Crystal & Symmetry & Functional & ΔH$_f$ [eV/atom] \\
\hline
Hg4In3Ga5S16 & I-4 & r2SCAN+rVV10 & -0.65 \\
W$_2$BaCs$_2$O$_8$ & R$\bar{3}$m, #166 & GGA-PBEsol & -2.44 \\
2H delafossite copper gallium oxide & - & r2SCAN+rVV10 & -1.55 \\
Bi$_2$Mg$_2$Ca & P$\bar{3}$m1, #164 & r2SCAN+rVV10 & -0.70 \\
La2Ru2Ag & I4/mmm & GGA-PBE & 0.09 \\
Sc2Pt & Pnma & r²SCAN & -1.05 \\
AsTe$_3$ & C2, #5 & r2SCAN+rVV10 & 0.04 \\
Li$_3$TeI & P$\bar{3}$m1, #164 & r2SCAN+rVV10 & -1.22 \\